Simulation summary

r²SCAN run on Ta₂P (space group P6̄2m) finished: average volume per atom = 15.5 A^3/atom